DFT results

[SevenNet-l3i5+D3(BJ) (machine-learned potential)] trigonal ordered SnPtS2.5Se1.5 (space group P3m1, No. 156), substitutional Al on the Pt site (next to 6 S), substituted fraction x = 1/6: energy of substitution = -1.42 eV
[optB86b-vdW] tetragonal La2Pd3AgP4 (space group P-4m2, No. 115) (remark: doubtful: it includes the strain energy of another functional's geometry): enthalpy of formation = -0.92 eV per atom
[DFT (r2SCAN)] Ba5Ta4O15 (space group P-3m1), Mn substituting for Ta (3-fold site), 1 in 4: cell length a = 5.754 Å, unit cell dimension c = 11.73 Å, doped-site bond distance d_avg, averaged over the 3 nearest neighbours = 1.709 Å, volume change per atom = -2.532 %
[DFT (PBEsol)] rhombohedral ordered SrMg0.5Zn0.5 (space group R3m, No. 160), substitutional Cu on the Mg site, substituted fraction x = 1/7: cell length a = 4.676 Å, unit cell dimension c = 22.77 Å, doped-site bond distance d_avg, averaged over the 3 nearest neighbours = 2.539 Å, volume change per atom = -1.988 %
[DFT (r2SCAN)] cubic NaAu3HfTe4 (space group P-43m, No. 215), neutral Te vacancy defect, 36-site supercell: avg. 1NN radial relaxation around the defect (+ outward, − inward) = -0.776 Å, greatest distance moved by any host atom = 1.038 Å
[vdW-DF3-opt2] trigonal AlBNSb (space group P3m1, No. 156): electronic DOS in a window of about ±0.4 eV centered on the Fermi energy = 0.118 states/eV per atom
[DFT (PBEsol)] rhombohedral ordered Sn0.2Ge0.8Se0.8Te0.2 (space group R3m, No. 160), (11-20) facet, film 6.0 angstroms in thickness: surface energy γ = 0.42 J/m²
[HLE17] As2O3, substitutional Si on the As site (site 2 of 2) in a sheet, substituted fraction x = 1/8 (remark: doubtful): VBM depth below vacuum = 6.76 eV